DFT results

DFT-PBEsol gives Sn3SiGe2N8 (Pm) an energy relative to the composition-weighted average of Si2GeN4 and Sn2GeN4 in their P21/m forms of 56.18 meV atom⁻¹.